Crystal, Space group, Method, Remark, Enthalpy of mixing ΔH_mix from the P-4m2 end members HgPbSe2 and HgPbTe2 [meV/atom]
ordered HgPbTe0.5Se1.5, Fmm2, DFT-PBEsol, doubtful: the cell and its end members may not have kept one structure, -0.856